First-principles data

Calculations on N_O + H near the interface of amorphous HfO2 on amorphous InGa3Zn2O8 (depth in a-InGa3Zn2O8 = 0.6 Å, relative to interface 1) with TASK (remark: one site in one model; the passivant doesn't stay bonded at the defect; includes a wider rearrangement of the stack; the same calculation in HSE06 missed its lab check) yield a transition level above valence band of amorphous InGa3Zn2O8 (+5/+4) of 1.63 eV, a transition level above valence band of amorphous InGa3Zn2O8 (+5/0) of 1.57 eV and a transition level above valence band of amorphous InGa3Zn2O8 (+4/0) of 1.55 eV. Calculations on substitutional zinc (Zn_Al) near the interface in an amorphous Al2O3-on-InGa3Zn2O8 stack, both layers amorphous (a-Al2O3 side, 0.7 Å from interface 1, site with 6 O nearest neighbors) with HISS (remark: one site in one model; the glass itself may hold the carrier; involves a charge at which the stack's own anions bond to each other; not converged with the cell's size; the same calculation in HSE06 missed its lab check) yield a transition level above valence band of amorphous InGa3Zn2O8 (+1/0) of 0.98 eV.